Simulation summary

Task: estimate the r2SCAN+rVV10 result for Sb_V in vanadyl molybdate (P4/n) (1 in 4) (remark: doubtful).
Answer: lattice parameter c 4.184 angstrom and mean separation between the doped site and its nearest neighbour (NN) 1.881 angstrom

Q: What does r²SCAN give for the (001) HfFeGe surface (P4/nmm) (18.7 Å film)?
A: The work function Φ is 3.5 eV.

Q: What does LDA give for the (010) Mg5CdS6 surface (C2/m) (11.1 Å film) (remark: doubtful: it includes the strain energy of another functional's geometry)?
A: The surface energy per unit area is 1.1 J/m^2.

Task: estimate the r²SCAN result for neutral Li_i in CuIn5Se8 (C2) (28-atom cell, from the pure elements) (remark: doubtful: it includes the strain energy of another functional's geometry).
Answer: defect formation energy -0.3 eV

Task: estimate the HSE06 result for the (11-20) CaAl2Si2-type BaMg2As2 surface (8.9 Å film).
Answer: mean nearest-neighbour distance 2.750 angstrom, film thickness (nucleus to nucleus) 6.740 angstrom and separation of the closest pair of atoms 2.596 angstrom

Q: What does PET-MAD-S 1.6 (machine-learned potential) give for neutral Ti_Pt in TiPtS3Se (Cm) (36-atom cell, from the pure elements) (remark: doubtful: it includes the strain energy of another functional's geometry)?
A: The defect formation energy is -3.1 eV.

Task: estimate the mBEEF result for a neutral Bi-on-Ga antisite in ZnGaBi (F-43m) (24-atom cell, from the pure elements) (remark: doubtful: it includes the strain energy of another functional's geometry).
Answer: defect formation energy 0.4 eV

Task: estimate the rVV10 result for neutral Se_Te in Pt3S2Se2Te2 (C2/m) (27-atom cell).
Answer: D(E) averaged from about 0.4 eV below to about 0.4 eV above EF 0.288 states/eV per atom

Task: estimate the vdW-DF2 result for CoSn2 (I4/mcm).
Answer: D(E) averaged from about 0.4 eV below to about 0.4 eV above EF 0.569 states/eV per atom

Task: estimate the HSEsol result for neutral Ni_S (4-fold site) in Ni4AuS8 (F-43m) (26-atom cell).
Answer: D(E) averaged from about 0.4 eV below to about 0.4 eV above EF 0.330 states/eV per atom

Task: estimate the optB88-vdW result for IrAl3 (P6_3/mmc).
Answer: D(E) averaged from about 0.4 eV below to about 0.4 eV above EF 0.228 states/eV per atom

Q: What does LDA give for Y6NiBr10 (P-1) (remark: doubtful: it includes the strain energy of another functional's geometry)?
A: The formation enthalpy is -1.9 eV/atom.

Q: What does r2SCAN+D3(BJ) give for an atomically thin sheet of GeSbTe3 (R-3) (1 layer)?
A: The cleavage energy Ecl is 0.3 J/m^2.

Task: estimate the r²SCAN result for ScCu2O4 (C2/c) (remark: doubtful: the cell's symmetry or starting geometry may have kept it from a lower structure).
Answer: lattice parameter along the a axis 7.676 angstrom and lattice parameter c 5.429 angstrom

Task: estimate the r2SCAN+rVV10 result for NiV2F12 (P-1).
Answer: lattice parameter along the a axis 4.788 angstrom, lattice parameter b 5.154 angstrom, lattice parameter c 8.427 angstrom, crystal density 3.657 g/cc, mean nearest-neighbour distance 1.792 angstrom and average interlayer spacing 8.037 angstrom

Q: What does PET-OMat-S (machine-learned potential) give for Hf5Ru4Co (P4/mmm)?
A: The stiffness matrix element C44 is 71.75 GPa, the polycrystalline Poisson's ratio ν (Hill average) is 0.295, the longitudinal sound velocity vl (polycrystalline) is 4.731 km s⁻¹, the shear sound speed (polycrystalline) is 2.551 km s⁻¹ and the Debye temperature from elastic constants is 331.1 K.

Q: What does PBEsol give for the (11-20) InBiSe2 surface (R3m) (6.3 Å film)?
A: The VBM depth below vacuum is 4.3 eV.

Q: What does PBEsol+D3(BJ) give for Zn6S5Se (C2)?
A: The calculated largest energy gap near the Fermi level is 1.749 eV and the calculated HOMO-LUMO gap is 1.749 eV.

Task: estimate the r²SCAN result for TaPd9Sb2 (P4/mmm).
Answer: formation enthalpy -0.4 eV/atom

Task: estimate the HSE06 result for the (100) Fe2Co2Ni surface (I4mm) (4.9 Å film).
Answer: calculated Eg 0.0 eV

Q: What does r2SCAN+rVV10 give for Ta_W in tungsten diarsenide (C2/m) (25% Ta)?
A: The D(E) averaged from about 0.4 eV below to about 0.4 eV above EF is 0.413 states/eV per atom.

Q: What does r²SCAN give for the (110) TiPt2Cu surface (P4/mmm) (11.4 Å film)?
A: The surface energy per unit area is 1.5 J/m^2.

Task: estimate the LDA result for Zn substituting for Al in Mg3Ag4Al (R-3m) (1 in 4) (remark: doubtful: it includes the strain energy of another functional's geometry).
Answer: substitution energy 0.2 eV

Task: estimate the GW (G0W0 from PBE) result for the (100) CaBe2N2 surface (I4/mcm) (8.3 Å film).
Answer: calculated direct gap Eg,dir 3.553 eV